Computed values

PBE+D3(BJ) gives HfSSe (space group P3m1) (ε_biaxial = +1%, strain plane (0001)) a lattice constant a of 3.692 Å and a unit cell dimension c of 5.901 Å.
PBE0@PBE predicts that the (010) facet of ditantalum pentoxide (Ta₂O₅) (space group Cmmm) (13.1 Å slab) has an electron affinity χ of 3.78 eV. As measured, Ta2O5 (phase not stated) has an electron affinity of 3.3 eV.
PBE+D3(BJ) gives substitutional Sb on the Te site (Sb_Te) (site 2 of 3) in Pt₄S₂Se₃Te₃ (space group P3m1) (1-in-9 replacement) a ΔE_sub of -0.20 eV.
r²SCAN+rVV10 predicts that CrFeB₄ (space group P-6m2) has a density of states within about 0.4 eV of the Fermi energy of 0.436 states/eV per atom.
DFT-PBE gives CsRbLu₂Se₄ (space group C2/m) a K0 of 36 GPa.
DFT-PBEsol predicts that a CsCNS(100) slab (space group Pnma) (7.9 Å slab) has an ionization potential (IP) of 5.47 eV.
PET-OMAD-S (machine-learned potential) predicts that a TiNbC₂(10-10) slab (space group R-3m) (4.5 Å slab) has a surface energy of 4.11 J m⁻².
DFT-PBEsol predicts that MgGeCS (space group Pmm2) (remark: doubtful) has a directionally averaged hole effective mass (harmonic mean) of 0.771 m_e.
DFT (LDA) predicts that the (11-20) surface of TaNbC2 (space group P-6m2) (3.7 Å film) (remark: doubtful) has a workfunction of 4.35 eV.
LAK predicts that Rb₂WCl₆ (space group Fm-3m) (remark: doubtful) has a density of states within about 0.4 eV of the Fermi energy of 0.800 states/eV per atom.
DFT-PBE gives a (010) surface slab of Ca₂PdCd (thickness: approx. 8 Å, indexing: ordered cell) a density of states within about 0.2 eV of the Fermi energy of 0.594 states/eV per atom.
DFT (LDA) predicts that a two-dimensional crystal of tantalum iridium tetratelluride (TaIrTe₄) (space group Pmn2₁) (number of layers: 2) has a workfunction of 4.64 eV.
DFT-PBE gives a PbCd₂S₃(100) slab (space group Imm2) (8.4 Å slab) (remark: doubtful: it includes the strain energy of another functional's geometry) a surface energy of 0.22 J m⁻².
optB88-vdW gives the (0001) facet of dirhodium trioxide (Rh₂O₃) (space group R-3c) (9.2 Å slab) an electron affinity χ of 4.79 eV.
DFT (LDA) predicts that substitutional As on the Ge site (As_Ge) (site 4 of 4) in Si₃CGe₂ (space group Cm) (x_As = 25%) has a density of states within about 0.4 eV of the Fermi energy of 0.185 states/eV per atom.
PBE+D3(BJ) gives hafnium nitride iodide (HfNI) (space group R-3m) an electron effective mass m* of 1.02 m_e.